Q: What does DFT (r2SCAN) give for Ba₃BiAs₄ [Immm] (+0.75% uniaxial strain along [001])?
A: The density of states within about 0.2 eV of the Fermi level is 0.316 states/eV per atom, the energy relative to the unstrained cell is 0.230 meV/atom and the uniaxial stress, positive in tension is 0.350 GPa.

Q: What does PET-OMat-S (machine-learned potential) give for Ni2Cu2Sn3 [Amm2]?
A: The shear modulus (Hill average) is 29.26 GPa, the Young's modulus (Hill average) is 78.67 GPa, the Poisson's ratio (Hill average) is 0.344, the longitudinal speed of sound in a polycrystal is 3.869 km/s, the transverse speed of sound in a polycrystal is 1.885 km/s and the elastic Debye temperature is 243.8 K.

Task: estimate the BEEF-vdW result for RbKSc2P2O [I4mm] (on the lattice of RbKSc2As2O).
Answer: density of states within about 0.2 eV of the Fermi level 0.155 states/eV per atom

Q: What does DFT (PBEsol) give for CuAuAgIn [Pmm2] (remark: doubtful)?
A: The refractive index at 589 nm is 1.205 and the refractive index at 193 nm is 1.213.

Q: What does SevenNet-l3i5 (machine-learned potential) give for Y₆Rh₂Al₅GaGe₄ [Amm2]?
A: The shear modulus (Hill average) is 38.07 GPa, the Young's modulus (Hill average) is 100.7 GPa, the Poisson's ratio (Hill average) is 0.323, the longitudinal speed of sound in a polycrystal is 5.017 km/s, the transverse speed of sound in a polycrystal is 2.566 km/s and the elastic Debye temperature is 316.9 K.

Q: What does hybrid DFT (HSE06) give for a two-dimensional crystal of WMoS₃Se (-1% uniaxial strain in its plane, at right angles to a shortest lattice vector)?
A: The lattice constant a is 3.193 Å, the lattice constant b is 5.461 Å, the mean distance to the nearest neighbour is 2.404 Å, the height between the outermost atoms is 3.264 Å, the shortest distance from W to its first shell of neighbours is 2.382 Å and the longest distance from W to its first shell of neighbours is 2.508 Å.

Q: What does DFT (PBEsol) give for Sn₅S₂SeTe₂ [R3̄m] (+0.8% biaxial strain in the (0001) plane)?
A: The volume is 27.2 Å³/atom.

Q: What does HISS give for Mn₃FeB₃C [Pm]?
A: The computed band gap is 0.00 eV.

Task: estimate the DFT (r2SCAN) result for LuCuCdAs₂ [P3m1] (on the lattice of LuCuZnAs2).
Answer: computed smallest direct gap 1.027 eV

Task: estimate the DFT (PBEsol) result for NiCoSn₈ [C222].
Answer: volume 21.9 Å³/atom

Task: estimate the DFT (r2SCAN) result for RhCo₇ [P6̄m2] (+2.4% biaxial strain in the (11-20) plane).
Answer: computed band gap 0.00 eV

Q: What does DFT (PBEsol) give for Ce₂Pt₄ZnSn₃ [P4̄m2] (-2.25% biaxial strain in the (110) plane, other dimensions held)?
A: The magnetic moment is 0.15 μB/atom.